- Dy1 O1 P1 Zn1 (space group R-3m): MACE-MPA-0 (machine-learned potential) cell volume per atom 16.8 Å^3/atom
- ZrSe2, sheet, +1.5% uniaxial strain in its plane, at right angles to a shortest lattice vector: GGA-PBE computed direct gap Eg,dir 0.991 eV
- Sb2 Se1 Te2, sheet, biaxial in-plane strain ε = +1%: SevenNet-l3i5 (machine-learned potential) strain energy Es 1.067 meV/atom, mean normal membrane stress (tension positive) 0.544 N/m
- Ru2GeSi (space group Pmn21), +1% biaxial strain in the (001) plane: GGA-PBEsol a 3.004 Å, lattice parameter b 5.920 Å, lattice parameter c 6.317 Å, volumetric mass density 8.953 g cm⁻³, ⟨dNN⟩ 2.466 Å, min. Ru–1NN distance 2.447 Å
- As2 Ga5 P3 (space group R3m), -0.75% isotropic strain within the (0001) plane: GFN1-xTB (tight binding) strain energy Es 1.144 meV/atom, ⟨σ∥⟩ (tension positive) -1.079 GPa
- hexagonal-diamond Ge, -2.4% isotropic strain within the (10-10) plane: GFN1-xTB (tight binding) strain energy Es 11.45 meV/atom, ⟨σ∥⟩ (tension positive) -3.048 GPa
- half-Heusler YNiBi: GGA-PBEsol B0 89 GPa
- Al1 C1 Ta2 (space group R-3m): PET-MAD-S 1.6 (machine-learned potential) ΔHf -0.57 eV atom⁻¹